First-principles data

## tetragonal intermetallic Au<sub>4</sub>Zn<sub>5</sub> in I4/mmm, #139
r²SCAN results
ΔH<sub>f</sub>: -0.17 eV/atom

## orthorhombic intermetallic Sc<sub>2</sub>HfFe in Cmcm, #63
r²SCAN results
ΔH<sub>f</sub>: 0.03 eV/atom

## tetragonal La<sub>2</sub>EuS<sub>4</sub> (lanthanum europium sulfide) in I-42d, #122
r²SCAN results
ΔH<sub>f</sub>: -2.51 eV/atom

## rhombohedral SrB<sub>2</sub>Se<sub>4</sub> in R-3, #148
r²SCAN+rVV10 results
ΔH<sub>f</sub>: -0.77 eV/atom

## Nb2MoMn in Pmma
r²SCAN results
ΔH<sub>f</sub>: -0.02 eV/atom

## MnFeSn in Cmcm
r²SCAN results
ΔH<sub>f</sub>: 0.10 eV/atom

## tetragonal intermetallic InGa<sub>2</sub>Bi<sub>2</sub> in P4/mbm, #127
r²SCAN+rVV10 results
ΔH<sub>f</sub>: 0.16 eV/atom

## monoclinic Sc<sub>6</sub>P<sub>2</sub>Se<sub>3</sub>S in C2/m, #12
r²SCAN results
ΔH<sub>f</sub>: -1.90 eV/atom

## Rb2MgSn in Cmcm
r²SCAN results
ΔH<sub>f</sub>: -0.23 eV/atom

## tetragonal intermetallic SrCuIn<sub>3</sub> in I4mm, #107
r²SCAN results
ΔH<sub>f</sub>: -0.39 eV/atom

## V12MoAu3 in Pmmm
r²SCAN results
ΔH<sub>f</sub>: -0.09 eV/atom

## hexagonal Mg<sub>4</sub>RhPdGe<sub>2</sub> (magnesium rhodium palladium germanide) in P-6m2, #187
r²SCAN results
ΔH<sub>f</sub>: -0.49 eV/atom

## rhombohedral intermetallic LaMgPd<sub>4</sub>Zn<sub>2</sub> in R-3m, #166
r²SCAN results
ΔH<sub>f</sub>: -0.67 eV/atom

## Sc5Sn4 in P63/mcm
r²SCAN results
ΔH<sub>f</sub>: -0.69 eV/atom

## tetragonal CrPd<sub>9</sub>Te<sub>2</sub> (chromium palladium telluride) in P4/mmm, #123
r²SCAN results
ΔH<sub>f</sub>: -0.16 eV/atom

## orthorhombic CuCdPtO<sub>4</sub> (copper cadmium platinum oxide) in Imma, #74
r²SCAN results
ΔH<sub>f</sub>: -0.88 eV/atom